Computed values

r2SCAN run on AgSb2O6 (C2/m) finished: effective electron mass at 31° to the c direction = 1.0 mₑ, electron effective mass along the b axis = 1.3 mₑ, electron effective mass at 31° from the normal to the bc plane = 4.6 mₑ
r2SCAN+U+rVV10 run on MgNiCo5O12 (P1) finished: effective electron mass along a direction 20° from [010] = 8.4 mₑ, electron effective mass along an axis tilted 11 degrees from [1−10] = 16 mₑ
r2SCAN+rVV10 run on Rb2UOS3 (Immm) finished: electron effective mass along the b axis = 3.5 mₑ, m_e* along a = 5.8 mₑ
r2SCAN run on Ag2CuAlF6 (C2/m) finished: electron effective mass at 2° from the normal to the bc plane = 0.58 mₑ, electron effective mass along the b axis = 1.3 mₑ, effective electron mass at 2° to the c direction = 2.7 mₑ
r2SCAN+rVV10 run on SnH2F4 (Cc) finished: effective electron mass at 9° to the a direction = 0.96 mₑ, electron effective mass along the b axis = 1.7 mₑ, m_e* at 9° from the ab-plane normal = 4.6 mₑ
r2SCAN run on Bi2ZnF8 (C2/m) finished: effective electron mass at 13° to the c direction = 0.62 mₑ, electron effective mass at 13° from the normal to the bc plane = 2.5 mₑ, electron effective mass along the b axis = 3.3 mₑ
r2SCAN+rVV10 run on K8H3Cl4F (R-3m) finished: conduction-band effective mass parallel to the ab plane = 0.65 mₑ, electron effective mass along the c axis = 0.60 mₑ
r2SCAN run on CaAg(SO4)2 (P-1) finished: effective electron mass at 5° to the a direction = 3.1 mₑ, m_e* at 6° from the ab-plane normal = 26 mₑ
r2SCAN run on SrMgBe2H8 (P-3) finished: conduction-band effective mass parallel to the ab plane = 0.60 mₑ, electron effective mass along the c axis = 2.1 mₑ
r2SCAN run on CaCuPu2O8 (Cmmm) finished: m_e* along a = 1.5 mₑ, electron effective mass along the b axis = 2.2 mₑ, electron effective mass along the c axis = 2.9 mₑ
r2SCAN run on RaPuO4(OH)·H2O (P-1) finished: effective electron mass along a direction 18° from [010] = 13 mₑ, m_e* at 20° from the ab-plane normal = 38 mₑ
r2SCAN+rVV10 run on KYGeS4 (P21) finished: electron effective mass along the b axis = 0.57 mₑ, effective electron mass at 2° to the a direction = 2.7 mₑ, m_e* at 2° from the ab-plane normal = 46 mₑ